Computed values

At the RPBE//r2SCAN+rVV10 level, a neutral C atom on P's site in clean InP(001)-2×4 with mixed dimers (2.77 nm² cell) (remark: r2SCAN+rVV10 missed its lab check; a carrier lies partly on the slab's underside) shows a segregation energy from the seventh atomic layer to the third atomic layer (negative if favourable) of -0.13 eV and a segregation energy from the seventh atomic layer to the fifth atomic layer (negative if favourable) of -0.13 eV.